According to DFT-r2SCAN, H3Cu2O3Br (R-3m) (remark: doubtful) has a Br-site bond length averaged over the 3 nearest neighbours of 2.159 Å.